zinc-blende ZnTe(100) with an orthorhombic PbZrO<sub>3</sub>(001) overlayer by r²SCAN+rVV10 with HSE06 band edges => valence offset (film less substrate) -1.41 eV, conduction offset (film less substrate) 0.09 eV
rhombohedral LaAlO<sub>3</sub>(10-14) with a monoclinic Cu<sub>2</sub>SnS<sub>3</sub>(010) overlayer by r²SCAN+rVV10 with HSE06 band edges => valence offset (film less substrate) 2.96 eV, conduction offset (film less substrate) -1.68 eV
F-43m GaAs(110) on P-4m2 InGaP2(100) [zincblende (110)] by HSE06 (remark: not checked against measurements) => valence offset (film less substrate) 0.37 eV, conduction offset (film less substrate) -0.09 eV [experiment: the interface of Ga0.5In0.5P with GaAs: valence band offset 262 meV (GaAs's edge is the higher, film, lattice-matched, from band gap difference of 483 meV minus measured conduction band offset, infrared intersubband absorption); the interface of GaAs with In0.5Ga0.5P: conduction band offset 0.19 eV (In0.5Ga0.5P's edge is the higher)]
monoclinic HgCdO<sub>2</sub>(11-1) with a triclinic Ca<sub>2</sub>V<sub>2</sub>O<sub>7</sub>(100) overlayer by r²SCAN+rVV10 with HSE06 band edges => valence offset (film less substrate) -1.40 eV, conduction offset (film less substrate) 1.26 eV
F-43m AlP(110) on I-42d CuGaSe2(110) by r²SCAN+rVV10 => valence offset (film less substrate) -0.98 eV
cubic InAs(110) with a cubic AlAs(100) overlayer by r²SCAN+rVV10 with HSE06 band edges => valence offset (film less substrate) -0.64 eV, conduction offset (film less substrate) 1.05 eV
F-43m CdS(100) on I4/mcm CsN3(112) by r²SCAN+rVV10 with HSE06 band edges => valence offset (film less substrate) 0.86 eV, conduction offset (film less substrate) -2.43 eV
monoclinic ZrSe<sub>3</sub>(001) with a cubic CuI(110) overlayer by r²SCAN+rVV10 with HSE06 band edges => valence offset (film less substrate) 0.68 eV, conduction offset (film less substrate) 2.29 eV
Pa-3 RuSe2(100) on Fm-3m MgO(100) by r²SCAN+rVV10 with HSE06 band edges => valence offset (film less substrate) 0.73 eV, conduction offset (film less substrate) -4.74 eV
I-42d MgSiAs2(001) on P-4m2 InGaP2(001) [zincblende (100)], fit 3 by r²SCAN+rVV10 with HSE06 band edges (remark: not checked against measurements) => valence offset (film less substrate) 0.09 eV, conduction offset (film less substrate) 0.06 eV
cubic ZrO<sub>2</sub>(111) with a cubic GaN(110) overlayer by r²SCAN+rVV10 with HSE06 band edges => valence offset (film less substrate) 1.48 eV, conduction offset (film less substrate) -0.51 eV [experiment: the interface of GaN with ZrO2: valence band offset 1 eV (GaN's edge is the higher, film, ZrO2 by atomic layer deposition, XPS), conduction band offset 1.2 eV (ZrO2's edge is the higher, film, ZrO2 by atomic layer deposition, XPS)]
tetragonal CdSnP<sub>2</sub>(110) with a tetragonal AlGaAs<sub>2</sub>(112) [zincblende (110)] overlayer, coincidence cell 3 by r²SCAN+rVV10 with dielectric-dependent hybrid r²SCAN band edges (remark: not checked against measurements) => valence offset (film less substrate) -0.01 eV, conduction offset (film less substrate) 0.55 eV